a-InGaZnO$_4$ (cooling rate 3 K/ps), O atom (bonded to 1 In, 1 Ga and 2 Zn; 2.86 Å from the defect) at an O vacancy (charge +2; the missing O was bonded to 3 Ga; nearest metals Ga at 1.6 Å, Ga at 2.1 Å, Ga at 2.7 Å, Ga at 2.7 Å and In at 3.2 Å); r2SCAN meta-GGA (remark: such values missed their lab check; a learned potential made the glass; includes a lasting rearrangement of the glass); ¹⁷O quadrupolar coupling constant C_Q -2.58 MHz; quadrupole asymmetry parameter η 0.42
H interstitial near the Si(001) interface with Al$_2$O$_3$, 0.1 Å into the Si from interface 1, the upper (001) face of Si against Al2O3, bonded to 1 O at charge +1, bonded to 1 Si at charge -1; HSE06 hybrid DFT (remark: one site in one model; this method missed its lab check; includes rebonding); defect level for the vertical transition from charge 0 to -1, measured from the silicon valence band edge 1.35 eV; E$_{relax}$ after vertical transition (0 → -1) 0.71 eV; configuration coordinate displacement ΔQ for the 0/-1 transition 7.1 amu^½ Å
Ta (tantalum) in #229, interstitial bromine diffusion; PBEsol + harmonic transition-state theory on rescaled r2SCAN geometries and vibrations (remark: not checked against measurements; most of the impurity would be trapped at vacancies, so a measured diffusivity would be lower); log10 of the diffusion coefficient in m²/s at 100 °C -16.2; log10 of the diffusion coefficient in m²/s at 400 °C -12.1; log10 of the diffusion coefficient in m²/s at 800 °C -10.1; diffusion E$_a$ (local Arrhenius slope, 400 °C) 0.68 eV; log10 D$_0$ (D$_0$ in m²/s, T = 400 °C) -6.9
layered hexagonal (held flat) AlN with Zn on 8.33% of the cation sites and Hf on 8.33% of the cation sites, clamped to the wurtzite phase's (0001) plane at -3% biaxial strain, one quasi-random Al40Zn4Hf4N48 cell; DFT-LDA (remark: not checked against measurements); total energy difference with respect to the wurtzite-phase film 571.8 meV per formula unit
NbC in Fm-3m, B migration by the interstitial mechanism; RPBE + harmonic transition-state theory on rescaled r2SCAN geometries and vibrations (remark: not checked against measurements; most of the impurity would be trapped at vacancies, so a measured diffusivity would be lower); log10 of the diffusion coefficient in m²/s at 100 °C -24.2; log10 of the diffusion coefficient in m²/s at 400 °C -16.5; log10 of the diffusion coefficient in m²/s at 800 °C -12.9; diffusion E$_a$ (local Arrhenius slope, 400 °C) 1.28 eV; log10 D$_0$ (D$_0$ in m²/s, T = 400 °C) -6.9
BP:Mg (F-43m, [Mg] = 2.7×10²¹ cm⁻³, 6.25% of the B sublattice), periodic dopants in charge state q = 0, undoped lattice parameters from r2SCAN, w/o SOC; r2SCAN meta-GGA (remark: not checked against measurements); calculated host bandgap before doping 1.411 eV
hydroxylated monoclinic HfO2(-111), with 2.3 terminal OH, 2.3 bridging OH and 2.3 H2O per nm², Cl atom (in Cl3Si; bonded to Si) of reacted SiCl4 (split into Cl3Si (on Hf and O) and Cl (with no bond to the surface)), coverage 0.76 per nm²; HSE06 ΔSCF on r2SCAN+rVV10 geometries (remark: its lab check passed, but had no case like this; other products may be lower); Cl 2p3/2 core-level binding energy (CLBE, from the surface's pre-adsorption vacuum level, aligned to one measured peak) 203.13 eV
GaN (gallium nitride), scandium-nitrogen pair (Sc$_{\mathrm{Ga}}$–N$_{\mathrm{i}}$), charge 0, C1 but nearly Cs symmetry, local vibrational mode: the 2nd highest of 3, an asymmetric Ga-N-Sc stretch; RPBE at r2SCAN's lattice; harmonic vibrational frequency 781 1/cm
hydroxylated (111) surface of bixbyite-type Y$_2$O$_3$ with a bridging OH coverage of 3.1 nm⁻², C atom (in C2H5S; bonded to 2 H, C and S) of reacted EtSH (split into C2H5S (on Y) and H (on O)), adsorption density 0.52 nm⁻²; HSE06 ΔSCF on r2SCAN+rVV10 geometries (remark: not checked against measurements; other products may be lower); ΔBE(C 1s) relative to C bonded to 2 H, C and S in gaseous C2H5SH -2.23 eV
Ta$_4$N$_5$ in #87, oxygen at an interstitial site (O$_{\mathrm{i}}$), most favorable position, O surrounded by 3 Ta and 4 N atoms, with respect to O in gaseous O$_2$; PBEsol on rescaled r2SCAN geometries (remark: not checked against measurements); heat of solution without zero-point correction 1.08 eV; dissolution energy with r2SCAN zero-point correction 1.15 eV
(100)-oriented molybdenum with 7.6 × 10¹⁴ sulfur atoms/cm² added to its bare surface, recoil ejection of S from the surface, S recoil perpendicular to and away from the surface, outermost site, 5 S–Mo surface bonds, cell area 0.79 nm², 0 K; r2SCAN+rVV10 on r2SCAN geometries (remark: the same calculation in r2SCAN missed its lab check on differences between elements' cohesive energies); energy to remove a neutral S atom to infinity without relaxation 5.76 eV
non-crystalline In-Ga oxide of metal composition In:Ga = 1:5, O atom (neighbours Ga at 1.86 Å (which has 4 O), Ga at 2.00 Å (5 O), Ga at 2.05 Å (5 O), In at 2.42 Å (6 O); 2.88 Å from the defect) at interstitial H (charge -1; as H on metal; nearest metals Ga at 1.9 Å, In at 1.9 Å, Ga at 3.0 Å, Ga at 3.2 Å and Ga at 3.5 Å); LAK ΔSCF on r2SCAN geometries (remark: not checked against measurements; a learned potential made the glass; usually not the lowest form at this charge; without the cell's charged background, about 0.2 eV higher per unit of positive charge); E$_B$(O 1s) − ⟨E$_B$(O 1s, defect-free film)⟩ 0.55 eV